First-principles data

When aqueous [Ga(C2H3O2)(H2O)5]²⁺ (octahedral, singlet, ligand bound by 1 carboxyl O; ligand, in any protonation state: acetate) is calculated with ωB97M-V/SMD//B3LYP-D4 with no outer waters, the WBI(Ga–O_carboxyl) is 0.50, the Ga–O_w Wiberg bond index (min) is 0.38 and the maximum gallium–water bond order (Wiberg) is 0.42.
We ran ωB97M-V/SMD//B3LYP-D4 with no outer waters on Ga(C3H5NO2S)(H2O)3⁺ (aq) (octahedral, singlet, ligand bound by 1 amine N, 1 carboxyl O and 1 thiol S; ligand, in any protonation state: L-cysteinate) and found that its WBI(Ga–O_carboxyl) is 0.41, its WBI of the Ga–N bond to the ligand's amino group is 0.40, its Wiberg bond order from Ga to the ligand's thiol S is 0.82, its Ga–O_w Wiberg bond index (min) is 0.35 and its maximum gallium–water bond order (Wiberg) is 0.36.